Computed values

- (101) face of alpha-cristobalite SiO2 carrying 4.9 hydroxyls per square nanometre as single silanols, C atom (in C7H9Ru; bonded to H, 2 C and Ru; one of 4 alike) of the adsorbed product of the step O-H* + Ru(EtCp)(dmpd) → O-Ru(EtCp)* + Hdmpd (dmpd = 2,4-dimethylpentadienyl), surface coverage 0.61 nm⁻²: r²SCAN ΔSCF on r²SCAN+rVV10 geometries (remark: not checked against measurements; the product may have lower forms) core-level C 1s binding-energy shift (relative to C bonded to H, 2 C and Ru in gaseous Ru(EtCp)(dmpd), C-C 1.43 Å, C-Ru 2.22 Å) 0.55 eV, initial-state part of the C 1s shift (relative to C bonded to H, 2 C and Ru in gaseous Ru(EtCp)(dmpd), C-C 1.43 Å, C-Ru 2.22 Å) 0.80 eV, final-state (screening) part of the C 1s shift (relative to C bonded to H, 2 C and Ru in gaseous Ru(EtCp)(dmpd), C-C 1.43 Å, C-Ru 2.22 Å) -0.25 eV